DFT results

Crystal  Symmetry  Case  Theory  Result
silver aluminum telluride AgAlTe2  I-42d  Pb_{Ag} center, 1/8 substitution  PBEsol  ΔE_sub 1.65 eV
Ti3MoPt  Cmcm  (001) surface, 8.8 Å film  HSE06  calculated Eg 0.00 eV